LaPd10Pt2 [Fmmm] by r²SCAN -> electric field gradient Vzz at Pt 5.19 ×10²¹ V/m², EFG asymmetry parameter η at the Pt site 0.35
Sr2ZnIrO6 [I4/m] by r²SCAN -> electric field gradient Vzz at Ir 2.24 ×10²¹ V/m², EFG asymmetry parameter η at the Ir site 0.00, abs(CQ) for Ir 44.2 MHz, highest pure quadrupole resonance frequency of iridium 22.1 MHz
TiRhPtAu [I-4m2] by r²SCAN -> electric field gradient Vzz at Pt 11.4 ×10²¹ V/m², EFG asymmetry parameter η at the Pt site 0.00, electric field gradient Vzz at Au -18.7 ×10²¹ V/m², EFG asymmetry parameter η at the Au site 0.00, abs(CQ) for Au 247 MHz, highest pure quadrupole resonance frequency of gold 123 MHz
CrPt8Ga2 [C2/m] by r²SCAN -> electric field gradient Vzz at Cr 0.25 ×10²¹ V/m², abs(CQ) for Cr 0.908 MHz, highest pure quadrupole resonance frequency of chromium 0.472 MHz
MgNiIr2B [P4/mmm] by r²SCAN -> electric field gradient Vzz at Ir 22.6 ×10²¹ V/m², EFG asymmetry parameter η at the Ir site 0.94, abs(CQ) for Ir 445 MHz, highest pure quadrupole resonance frequency of iridium 254 MHz
MgAuF6 [R-3] by r²SCAN -> electric field gradient Vzz at Au -29.7 ×10²¹ V/m², EFG asymmetry parameter η at the Au site 0.01
La3Ni8Au [R3m] by r²SCAN -> electric field gradient Vzz at Au -2.33 ×10²¹ V/m², EFG asymmetry parameter η at the Au site 0.00, abs(CQ) for Au 30.8 MHz, highest pure quadrupole resonance frequency of gold 15.4 MHz
Sr3Pd3Au [C2/m] by r²SCAN -> electric field gradient Vzz at Au 26.7 ×10²¹ V/m², EFG asymmetry parameter η at the Au site 0.21, abs(CQ) for Au 354 MHz, highest pure quadrupole resonance frequency of gold 178 MHz